## tetragonal BaPd2P2 (space group P4/mmm)
r2SCAN results
ħω_p (r²SCAN): 4.47 eV
line resistivity at 8 nm linewidth and 300 K (square cross-section, r2SCAN): 27.9 μΩ-cm
r2SCAN electron-phonon resistivity at 77 K in the Ziman approximation: 2.81 μΩ-cm
temperature coefficient of resistivity (TCR) due to electron-phonon scattering at room temperature, calculated with r2SCAN: 0.37 % per K
Drude relaxation time at room temperature (r2SCAN): 14.0 fs
resistivity ratio of the least conductive to the most conductive direction at the r2SCAN level: 2.58

## rhombohedral CuGePSe (space group R3m)
r2SCAN results
ħω_p (r²SCAN): 1.50 eV
line resistivity at 8 nm linewidth and 300 K (square cross-section, r2SCAN): 134.2 μΩ-cm
r2SCAN electron-phonon resistivity at 77 K in the Ziman approximation: 9.20 μΩ-cm
phonon-limited TCR at room temperature: 0.39 % per K
Drude relaxation time at room temperature (r2SCAN): 32.5 fs
resistivity ratio of the least conductive to the most conductive direction at the r2SCAN level: 2.34

## tetragonal UZr3C4 (space group I4/mmm)
r2SCAN results
ħω_p (r²SCAN): 3.76 eV
line resistivity at 8 nm linewidth and 300 K (square cross-section, r2SCAN): 26.2 μΩ-cm
r2SCAN electron-phonon resistivity at 77 K in the Ziman approximation: 1.11 μΩ-cm
temperature coefficient of resistivity (TCR) due to electron-phonon scattering at room temperature, calculated with r2SCAN: 0.48 % per K
Drude relaxation time at room temperature (r2SCAN): 18.1 fs
resistivity ratio of the least conductive to the most conductive direction at the r2SCAN level: 2.28

## Heusler LuNi2Sn (space group Fm-3m)
r2SCAN results
ħω_p (r²SCAN): 4.00 eV
line resistivity at 8 nm linewidth and 300 K (square cross-section, r2SCAN): 58.6 μΩ-cm
r2SCAN electron-phonon resistivity at 77 K in the Ziman approximation: 9.63 μΩ-cm
temperature coefficient of resistivity (TCR) due to electron-phonon scattering at room temperature, calculated with r2SCAN: 0.34 % per K
Drude relaxation time at room temperature (r2SCAN): 6.6 fs
resistivity ratio of the least conductive to the most conductive direction at the r2SCAN level: 1

## LaI2 (space group I4/mmm)
r2SCAN results
ħω_p (r²SCAN): 2.35 eV
line resistivity at 8 nm linewidth and 300 K (square cross-section, r2SCAN): 59.5 μΩ-cm
r2SCAN electron-phonon resistivity at 77 K in the Ziman approximation: 13.95 μΩ-cm
temperature coefficient of resistivity (TCR) due to electron-phonon scattering at room temperature, calculated with r2SCAN: 0.34 % per K
Drude relaxation time at room temperature (r2SCAN): 13.4 fs
ρ_max/ρ_min over crystal directions: 24.33

## hexagonal NaHg2 (space group P6/mmm)
r2SCAN results
ħω_p (r²SCAN): 6.49 eV
line resistivity at 8 nm linewidth and 300 K (square cross-section, r2SCAN): 30.0 μΩ-cm
r2SCAN electron-phonon resistivity at 77 K in the Ziman approximation: 5.62 μΩ-cm
temperature coefficient of resistivity (TCR) due to electron-phonon scattering at room temperature, calculated with r2SCAN: 0.34 % per K
Drude relaxation time at room temperature (r2SCAN): 5.1 fs
resistivity ratio of the least conductive to the most conductive direction at the r2SCAN level: 1.25

## trigonal PdTeSe (space group P3m1)
r2SCAN results
ħω_p (r²SCAN): 4.74 eV
line resistivity at 8 nm linewidth and 300 K (square cross-section, r2SCAN): 43.9 μΩ-cm
r2SCAN electron-phonon resistivity at 77 K in the Ziman approximation: 5.13 μΩ-cm
temperature coefficient of resistivity (TCR) due to electron-phonon scattering at room temperature, calculated with r2SCAN: 0.35 % per K
Drude relaxation time at room temperature (r2SCAN): 8.2 fs
ρ_max/ρ_min over crystal directions: 1.20

## orthorhombic TiAsTe (space group Immm)
r2SCAN results
ħω_p (r²SCAN): 1.57 eV
line resistivity at 8 nm linewidth and 300 K (square cross-section, r2SCAN): 87.8 μΩ-cm
r2SCAN electron-phonon resistivity at 77 K in the Ziman approximation: 6.59 μΩ-cm
temperature coefficient of resistivity (TCR) due to electron-phonon scattering at room temperature, calculated with r2SCAN: 0.38 % per K
Drude transport lifetime τtr at room temperature: 38.7 fs
resistivity ratio of the least conductive to the most conductive direction at the r2SCAN level: 2.37

## Ba2Mg3Cd (space group R-3m)
r2SCAN results
ħω_p (r²SCAN): 3.61 eV
line resistivity at 8 nm linewidth and 300 K (square cross-section, r2SCAN): 97.9 μΩ-cm
electron-phonon resistivity at 77 K in the Ziman approximation: 18.34 μΩ-cm
temperature coefficient of resistivity (TCR) due to electron-phonon scattering at room temperature, calculated with r2SCAN: 0.34 % per K
Drude relaxation time at room temperature (r2SCAN): 4.3 fs
resistivity ratio of the least conductive to the most conductive direction at the r2SCAN level: 1.13

## K2AuH2 (space group I4/mmm)
r2SCAN results
ħω_p (r²SCAN): 2.76 eV
line resistivity at 8 nm linewidth and 300 K (square cross-section, r2SCAN): 73.0 μΩ-cm
r2SCAN electron-phonon resistivity at 77 K in the Ziman approximation: 10.64 μΩ-cm
temperature coefficient of resistivity (TCR) due to electron-phonon scattering at room temperature, calculated with r2SCAN: 0.38 % per K
Drude relaxation time at room temperature (r2SCAN): 11.6 fs
ρ_max/ρ_min over crystal directions: 3.32

## RbRh2P2 (space group I4/mmm)
r2SCAN results
ħω_p (r²SCAN): 3.44 eV
line resistivity at 8 nm linewidth and 300 K (square cross-section, r2SCAN): 27.2 μΩ-cm
r2SCAN electron-phonon resistivity at 77 K in the Ziman approximation: 2.43 μΩ-cm
temperature coefficient of resistivity (TCR) due to electron-phonon scattering at room temperature, calculated with r2SCAN: 0.391 % per K
Drude transport lifetime τtr at room temperature: 20.4 fs
resistivity ratio of the least conductive to the most conductive direction at the r2SCAN level: 20.75

## cubic Y3PbC (space group Pm-3m)
r2SCAN results
ħω_p (r²SCAN): 3.21 eV
line resistivity at 8 nm linewidth and 300 K (square cross-section, r2SCAN): 64.5 μΩ-cm
r2SCAN electron-phonon resistivity at 77 K in the Ziman approximation: 5.17 μΩ-cm
temperature coefficient of resistivity (TCR) due to electron-phonon scattering at room temperature, calculated with r2SCAN: 0.38 % per K
Drude relaxation time at room temperature (r2SCAN): 14.2 fs
resistivity ratio of the least conductive to the most conductive direction at the r2SCAN level: 1

## tetragonal Pt5InGe (space group P4/mmm)
r2SCAN results
ħω_p (r²SCAN): 4.66 eV
line resistivity at 8 nm linewidth and 300 K (square cross-section, r2SCAN): 32.0 μΩ-cm
r2SCAN electron-phonon resistivity at 77 K in the Ziman approximation: 3.24 μΩ-cm
temperature coefficient of resistivity (TCR) due to electron-phonon scattering at room temperature, calculated with r2SCAN: 0.35 % per K
Drude transport lifetime τtr at room temperature: 14.3 fs
resistivity ratio of the least conductive to the most conductive direction at the r2SCAN level: 1.08

## BaMg2Si2 (space group I4/mmm)
r2SCAN results
ħω_p (r²SCAN): 1.96 eV
line resistivity at 8 nm linewidth and 300 K (square cross-section, r2SCAN): 124.5 μΩ-cm
r2SCAN electron-phonon resistivity at 77 K in the Ziman approximation: 8.97 μΩ-cm
phonon-limited TCR at room temperature: 0.37 % per K
Drude relaxation time at room temperature (r2SCAN): 19.6 fs
resistivity ratio of the least conductive to the most conductive direction at the r2SCAN level: 1.33

## SmPt3B (space group P4mm)
r2SCAN results
ħω_p (r²SCAN): 3.92 eV
line resistivity at 8 nm linewidth and 300 K (square cross-section, r2SCAN): 36.3 μΩ-cm
r2SCAN electron-phonon resistivity at 77 K in the Ziman approximation: 1.52 μΩ-cm
phonon-limited TCR at room temperature: 0.379 % per K
Drude relaxation time at room temperature (r2SCAN): 36.7 fs
resistivity ratio of the least conductive to the most conductive direction at the r2SCAN level: 1.2

## hexagonal SrNiAsH2 (space group P6_3/mmc)
r2SCAN results
ħω_p (r²SCAN): 4.37 eV
line resistivity at 8 nm linewidth and 300 K (square cross-section, r2SCAN): 29.3 μΩ-cm
r2SCAN electron-phonon resistivity at 77 K in the Ziman approximation: 2.61 μΩ-cm
phonon-limited TCR at room temperature: 0.40 % per K
Drude relaxation time at room temperature (r2SCAN): 15.0 fs
resistivity ratio of the least conductive to the most conductive direction at the r2SCAN level: 1.03

## orthorhombic NbPS (space group Immm)
r2SCAN results
ħω_p (r²SCAN): 2.75 eV
line resistivity at 8 nm linewidth and 300 K (square cross-section, r2SCAN): 93.6 μΩ-cm
r2SCAN electron-phonon resistivity at 77 K in the Ziman approximation: 13.43 μΩ-cm
phonon-limited TCR at room temperature: 0.38 % per K
Drude relaxation time at room temperature (r2SCAN): 6.6 fs
resistivity ratio of the least conductive to the most conductive direction at the r2SCAN level: 2.14

## TlCoTe2 (space group P-3m1)
r2SCAN results
ħω_p (r²SCAN): 2.65 eV
line resistivity at 8 nm linewidth and 300 K (square cross-section, r2SCAN): 81.2 μΩ-cm
r2SCAN electron-phonon resistivity at 77 K in the Ziman approximation: 10.59 μΩ-cm
temperature coefficient of resistivity (TCR) due to electron-phonon scattering at room temperature, calculated with r2SCAN: 0.35 % per K
Drude transport lifetime τtr at room temperature: 13.8 fs
resistivity ratio of the least conductive to the most conductive direction at the r2SCAN level: 1.29

## orthorhombic Ce2RuN3 (space group Immm)
r2SCAN results
ħω_p (r²SCAN): 3.36 eV
line resistivity at 8 nm linewidth and 300 K (square cross-section, r2SCAN): 10.3 μΩ-cm
r2SCAN electron-phonon resistivity at 77 K in the Ziman approximation: 2.51 μΩ-cm
phonon-limited TCR at room temperature: 0.40 % per K
Drude relaxation time at room temperature (r2SCAN): 21.6 fs
resistivity ratio of the least conductive to the most conductive direction at the r2SCAN level: 67.25

## hexagonal titanium monosulfide (space group P6_3/mmc)
r2SCAN results
ħω_p (r²SCAN): 3.37 eV
line resistivity at 8 nm linewidth and 300 K (square cross-section, r2SCAN): 60.2 μΩ-cm
r2SCAN electron-phonon resistivity at 77 K in the Ziman approximation: 5.52 μΩ-cm
temperature coefficient of resistivity (TCR) due to electron-phonon scattering at room temperature, calculated with r2SCAN: 0.39 % per K
Drude relaxation time at room temperature (r2SCAN): 8.5 fs
resistivity ratio of the least conductive to the most conductive direction at the r2SCAN level: 1.19

## TiP-type hafnium phosphide
r2SCAN results
ħω_p (r²SCAN): 3.34 eV
line resistivity at 8 nm linewidth and 300 K (square cross-section, r2SCAN): 45.4 μΩ-cm
r2SCAN electron-phonon resistivity at 77 K in the Ziman approximation: 4.36 μΩ-cm
temperature coefficient of resistivity (TCR) due to electron-phonon scattering at room temperature, calculated with r2SCAN: 0.37 % per K
Drude relaxation time at room temperature (r2SCAN): 15.6 fs
resistivity ratio of the least conductive to the most conductive direction at the r2SCAN level: 1.74

## Hf2S (space group P63/mmc)
r2SCAN results
ħω_p (r²SCAN): 2.99 eV
line resistivity at 8 nm linewidth and 300 K (square cross-section, r2SCAN): 64.8 μΩ-cm
r2SCAN electron-phonon resistivity at 77 K in the Ziman approximation: 7.37 μΩ-cm
temperature coefficient of resistivity (TCR) due to electron-phonon scattering at room temperature, calculated with r2SCAN: 0.36 % per K
Drude relaxation time at room temperature (r2SCAN): 12.4 fs
ρ_max/ρ_min over crystal directions: 1.09

## tetragonal Zr2Ag (space group I4/mmm)
r2SCAN results
ħω_p (r²SCAN): 3.85 eV
line resistivity at 8 nm linewidth and 300 K (square cross-section, r2SCAN): 41.7 μΩ-cm
r2SCAN electron-phonon resistivity at 77 K in the Ziman approximation: 5.11 μΩ-cm
temperature coefficient of resistivity (TCR) due to electron-phonon scattering at room temperature, calculated with r2SCAN: 0.35 % per K
Drude relaxation time at room temperature (r2SCAN): 12.4 fs
resistivity ratio of the least conductive to the most conductive direction at the r2SCAN level: 1.29

## tetragonal Li2PdAg2 (space group I4/mmm)
r2SCAN results
ħω_p (r²SCAN): 7.37 eV
line resistivity at 8 nm linewidth and 300 K (square cross-section, r2SCAN): 13.5 μΩ-cm
r2SCAN electron-phonon resistivity at 77 K in the Ziman approximation: 0.92 μΩ-cm
temperature coefficient of resistivity (TCR) due to electron-phonon scattering at room temperature, calculated with r2SCAN: 0.366 % per K
Drude relaxation time at room temperature (r2SCAN): 18.4 fs
resistivity ratio of the least conductive to the most conductive direction at the r2SCAN level: 1.11

## V2AuC (space group P63/mmc)
r2SCAN results
ħω_p (r²SCAN): 4.23 eV
line resistivity at 8 nm linewidth and 300 K (square cross-section, r2SCAN): 33.8 μΩ-cm
r2SCAN electron-phonon resistivity at 77 K in the Ziman approximation: 1.63 μΩ-cm
temperature coefficient of resistivity (TCR) due to electron-phonon scattering at room temperature, calculated with r2SCAN: 0.42 % per K
Drude transport lifetime τtr at room temperature: 15.3 fs
resistivity ratio of the least conductive to the most conductive direction at the r2SCAN level: 1.16

## hexagonal Ac2Ir2I (space group P6_3/mmc)
r2SCAN results
ħω_p (r²SCAN): 2.20 eV
line resistivity at 8 nm linewidth and 300 K (square cross-section, r2SCAN): 147.2 μΩ-cm
r2SCAN electron-phonon resistivity at 77 K in the Ziman approximation: 36.02 μΩ-cm
temperature coefficient of resistivity (TCR) due to electron-phonon scattering at room temperature, calculated with r2SCAN: 0.34 % per K
Drude relaxation time at room temperature (r2SCAN): 6.0 fs
ρ_max/ρ_min over crystal directions: 4.12

## cubic BaPtP (space group P2_13)
r2SCAN results
ħω_p (r²SCAN): 1.66 eV
line resistivity at 8 nm linewidth and 300 K (square cross-section, r2SCAN): 201.2 μΩ-cm
r2SCAN electron-phonon resistivity at 77 K in the Ziman approximation: 21.18 μΩ-cm
temperature coefficient of resistivity (TCR) due to electron-phonon scattering at room temperature, calculated with r2SCAN: 0.369 % per K
Drude relaxation time at room temperature (r2SCAN): 13.0 fs
resistivity ratio of the least conductive to the most conductive direction at the r2SCAN level: 1

## tetragonal Pd2CuZn (space group P4/mmm)
r2SCAN results
ħω_p (r²SCAN): 5.34 eV
line resistivity at 8 nm linewidth and 300 K (square cross-section, r2SCAN): 25.9 μΩ-cm
r2SCAN electron-phonon resistivity at 77 K in the Ziman approximation: 0.60 μΩ-cm
temperature coefficient of resistivity (TCR) due to electron-phonon scattering at room temperature, calculated with r2SCAN: 0.355 % per K
Drude relaxation time at room temperature (r2SCAN): 50.4 fs
resistivity ratio of the least conductive to the most conductive direction at the r2SCAN level: 1.05

## hexagonal SrPtAs (space group P6_3/mmc)
r2SCAN results
ħω_p (r²SCAN): 4.79 eV
line resistivity at 8 nm linewidth and 300 K (square cross-section, r2SCAN): 41.4 μΩ-cm
r2SCAN electron-phonon resistivity at 77 K in the Ziman approximation: 10.25 μΩ-cm
temperature coefficient of resistivity (TCR) due to electron-phonon scattering at room temperature, calculated with r2SCAN: 0.34 % per K
Drude relaxation time at room temperature (r2SCAN): 4.4 fs
ρ_max/ρ_min over crystal directions: 14.22

## tetragonal ScAu2 (space group I4/mmm)
r2SCAN results
ħω_p (r²SCAN): 4.62 eV
line resistivity at 8 nm linewidth and 300 K (square cross-section, r2SCAN): 23.6 μΩ-cm
r2SCAN electron-phonon resistivity at 77 K in the Ziman approximation: 1.89 μΩ-cm
temperature coefficient of resistivity (TCR) due to electron-phonon scattering at room temperature, calculated with r2SCAN: 0.35 % per K
Drude relaxation time at room temperature (r2SCAN): 22.7 fs
ρ_max/ρ_min over crystal directions: 1.17

## rock-salt lanthanum monotelluride (space group Fm-3m)
r2SCAN results
ħω_p (r²SCAN): 4.94 eV
line resistivity at 8 nm linewidth and 300 K (square cross-section, r2SCAN): 42.6 μΩ-cm
electron-phonon resistivity at 77 K in the Ziman approximation: 6.51 μΩ-cm
temperature coefficient of resistivity (TCR) due to electron-phonon scattering at room temperature, calculated with r2SCAN: 0.34 % per K
Drude relaxation time at room temperature (r2SCAN): 6.8 fs
resistivity ratio of the least conductive to the most conductive direction at the r2SCAN level: 1

## orthorhombic YSiH (space group Cmcm)
r2SCAN results
ħω_p (r²SCAN): 3.48 eV
line resistivity at 8 nm linewidth and 300 K (square cross-section, r2SCAN): 32.5 μΩ-cm
electron-phonon resistivity at 77 K in the Ziman approximation: 2.23 μΩ-cm
temperature coefficient of resistivity (TCR) due to electron-phonon scattering at room temperature, calculated with r2SCAN: 0.434 % per K
Drude relaxation time at room temperature (r2SCAN): 21.9 fs
resistivity ratio of the least conductive to the most conductive direction at the r2SCAN level: 2.52